Simulation summary

[r²SCAN] ZrTiW12 [Cmmm, no. 65]: energy of formation = 0.03 eV per atom